Computed values

Ca2ScBiO6 (space group R-3) was studied in HSE06, where its lowest zone-centre optic mode frequency (negative when imaginary) equals 81.25 cm^-1. MgP2O6 (space group C2/m) was studied in HISS+SOC, where its lowest zone-centre optic mode frequency (negative when imaginary) equals -306.2 cm^-1. AgAuIn2Bi2 (space group F222) was studied in vdW-DF-C09, where its lowest zone-centre optic mode frequency (negative when imaginary) equals 35.43 cm^-1. Within PBEsol, BaBeGeO4 (space group Cm) is found to have a lowest zone-centre optic mode frequency (negative when imaginary) of -47.58 cm^-1. Hf6Nb2WIn3 (space group Cmmm) was studied in PET-OMat-S (machine-learned potential), where its lowest zone-centre optic mode frequency (negative when imaginary) equals 52.97 cm^-1. Sn2SeTe (space group R-3m) was studied in PBEsol, where its lowest zone-centre optic mode frequency (negative when imaginary) equals 28.52 cm^-1. TiHfTaSe6 (space group P3m1) was studied in r2SCAN+rVV10, where its lowest zone-centre optic mode frequency (negative when imaginary) equals 19.49 cm^-1. Within PBEsol, AuGaSe2 (space group P4_2/m) is found to have a lowest zone-centre optic mode frequency (negative when imaginary) of 41.76 cm^-1, an average ε_∞ of 5.855, an average linear thermal expansion coefficient at 300 K of -3.896 ppm/°C, a CTE perpendicular to c at 300 K of -6.526 ppm/°C, an α_c at 300 K of 1.364 ppm/°C and a macroscopic Grüneisen parameter at 300 K of -0.064. K2MgHfTe4 (space group I-42m) was studied in r²SCAN, where its lowest zone-centre optic mode frequency (negative when imaginary) equals 52.45 cm^-1. AgCu2AuSn2 (space group I4mm) (+5.4% [110]/[001] shear strain) was studied in PET-OMat-S (machine-learned potential) (remark: doubtful: the result may have an error that comes from the set-up or the analysis), where its lowest zone-centre optic mode frequency (negative when imaginary) equals 46.45 cm^-1. Within PBEsol, double perovskite Ba2ScTaO6 (space group Fm-3m) is found to have a lowest zone-centre optic mode frequency (negative when imaginary) of 84.73 cm^-1. PtZnAg2 (space group P-6m2) was studied in PBEsol, where its lowest zone-centre optic mode frequency (negative when imaginary) equals 50.03 cm^-1, its 300 K lattice-scattering resistivity in the basal plane equals 4.435 μΩ-cm, its phonon-limited resistivity along the c axis at 300 K equals 7.833 μΩ-cm, its electron-phonon coupling strength λ equals 0.220 and its electronic mean free path at T = 300 K equals 19.79 nm. Within PBEsol, B19 MoRh (space group Pmma) (+1.5% shear strain between [100] and [001]) is found to have a lowest zone-centre optic mode frequency (negative when imaginary) of 90.81 cm^-1. VWNbRu (space group F-43m) was studied in LDA, where its lowest zone-centre optic mode frequency (negative when imaginary) equals 169.8 cm^-1. AgScSe2 (space group R-3m) was studied in MACE-MPA-0 (machine-learned potential), where its lowest zone-centre optic mode frequency (negative when imaginary) equals 35.50 cm^-1. Cd2Al2Se5 (space group P-3m1) was studied in SevenNet-l3i5+D3(BJ) (machine-learned potential), where its lowest zone-centre optic mode frequency (negative when imaginary) equals 34.70 cm^-1. GaAsSSe3 (space group P1) (lattice fixed to that of InAsSSe3) was studied in PET-MAD-S 1.6 (machine-learned potential), where its lowest zone-centre optic mode frequency (negative when imaginary) equals 51.05 cm^-1. Within MACE-MPA-0 (machine-learned potential), Al4SbAsBi2 (space group I-4) (lattice fixed to that of Ga4SbAsBi2) is found to have a lowest zone-centre optic mode frequency (negative when imaginary) of 60.85 cm^-1. PdAl4Si (space group P4/mmm) was studied in PET-OMat-S (machine-learned potential), where its lowest zone-centre optic mode frequency (negative when imaginary) equals 121.2 cm^-1. Within MEAM (force field), Cu3Au-type VPt3 (uniaxial [001] strain of +3%) is found to have a lowest zone-centre optic mode frequency (negative when imaginary) of 118.7 cm^-1. Mn2InGe (space group P4/mmm) was studied in r²SCAN (remark: doubtful: it relaxed to a cell whose proportions differ from the given one's by over 8%), where its lowest zone-centre optic mode frequency (negative when imaginary) equals 76.14 cm^-1. Sr2GeI6 (space group R-3m) was studied in optPBE-vdW, where its lowest zone-centre optic mode frequency (negative when imaginary) equals -41.03 cm^-1. La2Ni3Ge (space group P-6m2) (+0.5% (0001) biaxial strain) was studied in r²SCAN, where its lowest zone-centre optic mode frequency (negative when imaginary) equals 73.41 cm^-1. TiCo4Cu3 (space group I4/mmm) was studied in r²SCAN (remark: doubtful), where its lowest zone-centre optic mode frequency (negative when imaginary) equals 135.1 cm^-1.